First-principles data

With SOGGA, we obtain for a neutral tellurium-on-indium antisite defect (Te_In) (6-fold site) in ordered InSbSe₀.₅Te₂.₅ (Cm) (supercell size: 30 atoms, reference: pure elements) (remark: doubtful: it includes the strain energy of another functional's geometry) a formation energy of 0.8 eV.
Calculations on a neutral missing magnesium atom (Va_Mg) (site 1 of 3) in Mg₆VFeO₈ (P4/mmm) (supercell size: 32 atoms, reference: pure elements) with r²SCAN (remark: doubtful: the run may have ended in a false, metastable or unconverged electronic or spin state) yield a formation energy of 2.4 eV.
With PBEsol, we obtain for a neutral missing indium atom (v_In) (site 3 of 3) in In₅Sn₂Bi₄ (P2/m) (supercell size: 33 atoms, reference: pure elements) a formation energy of 0.3 eV.
With PBEsol, we obtain for a neutral missing carbon atom (v_C) (next to 6 W) in Ta₃W₃C₂N₄ (P3m1) (supercell size: 48 atoms, reference: pure elements) a formation energy of 2.3 eV.